* InTi2N MAX phase: r2SCAN volume 14.3 Å³/atom
* Mn2B2H (I4_1/amd, No. 141): r2SCAN shear modulus 146 GPa, Young's modulus 354 GPa